Simulation summary

Ru(0001)-(2×2) with 0.25 ML of O in hcp sites, surface Ru atom (bonded to H, O and 9 Ru; 1.1 Å below the adsorbate-free surface's top heavy atom) beside reacted GeH4 (split into GeH3 (on Ru) and H (on Ru)), adsorbed at an areal density of 0.99/nm²; r2SCAN ΔSCF on r2SCAN+rVV10 geometries (remark: its lab check passed, but had no case like this; other products may be lower); core-level Ru 3d5/2 binding energy (from the Fermi level, calibrated to one measured line) 280.05 eV; core-level Ru 3d5/2 binding-energy shift (relative to the substrate's own line) 0.06 eV; initial-state part of the Ru 3d5/2 shift (relative to the substrate's own line) 0.14 eV; final-state (screening) part of the Ru 3d5/2 shift (relative to the substrate's own line) -0.08 eV